{"formula": "C₁₂H₁₀CrO₆", "sg": "P2₁", "xc": "r2SCAN+rVV10", "a-axis hole mass m_h,a [m_0]": 11}
{"formula": "MgTcCl₆", "sg": "C2/m", "xc": "r2SCAN+rVV10", "hole mass along an axis tilted 5° from [101] [m_0]": 1.2, "hole mass along an axis tilted 4° from [101̄] [m_0]": 1.3}
{"formula": "At₂Cl", "sg": "C2", "xc": "r2SCAN+rVV10", "effective hole mass along a direction tilted 2° from the c axis [m_0]": 1.4, "effective hole mass parallel to b [m_0]": 1.5, "hole mass 2° off the bc-plane normal [m_0]": 11}
{"formula": "ordered Ba₀.₅Sr₀.₅S", "sg": "P4/nmm", "xc": "r2SCAN+rVV10", "hole effective mass m_h* in the (001) plane [m_0]": 0.84, "effective mass of holes in the c direction [m_0]": 1.2}
{"formula": "MgScGaS₄", "sg": "Pnma", "xc": "r2SCAN meta-GGA", "a-axis hole mass m_h,a [m_0]": 0.66, "effective hole mass parallel to b [m_0]": 1.4, "effective mass of holes in the c direction [m_0]": 1.7}
{"formula": "Cs3Mo2O7Br", "sg": "P63/mmc", "xc": "r2SCAN meta-GGA", "hole effective mass m_h* in the (001) plane [m_0]": 24}
{"formula": "wolframite-type ScNbO4", "sg": "P2/c", "xc": "r2SCAN meta-GGA", "hole effective mass at 9 degrees from the direction perpendicular to the ab plane [m_0]": 2.4, "effective hole mass parallel to b [m_0]": 3.1, "hole eff. mass (9° from a) [m_0]": 5.5}
{"formula": "Ag₂TiGeO₅", "sg": "Cmc2₁", "xc": "r2SCAN meta-GGA", "a-axis hole mass m_h,a [m_0]": 1.1, "effective hole mass parallel to b [m_0]": 5.7, "effective mass of holes in the c direction [m_0]": 17}
{"formula": "Cs3RbK2As2", "sg": "P3m1", "xc": "r2SCAN+rVV10", "hole effective mass m_h* in the (001) plane [m_0]": 2.3, "effective mass of holes in the c direction [m_0]": 2.2}
{"formula": "MnFe₂(PO₄)₃", "sg": "Pm", "xc": "r2SCAN+U", "effective hole mass parallel to b [m_0]": 0.65, "a-axis hole mass m_h,a [m_0]": 5.8}
{"formula": "Bi2MgInO6", "sg": "R3", "xc": "r2SCAN meta-GGA", "hole effective mass m_h* in the (001) plane [m_0]": 4.0, "effective mass of holes in the c direction [m_0]": 3.3}
{"formula": "Al2AmSe4", "sg": "Cccm", "xc": "r2SCAN+rVV10", "effective mass of holes in the c direction [m_0]": 11, "effective hole mass parallel to b [m_0]": 12, "a-axis hole mass m_h,a [m_0]": 27}